[MACE-MPA-0+D3(BJ) (machine-learned potential)] PbBi₂TiO₆ in R3, +2% (0001) biaxial strain, out-of-plane dimension fixed: strain energy = 9.773 meV per atom, average in-plane stress (tensile positive) = 4.875 GPa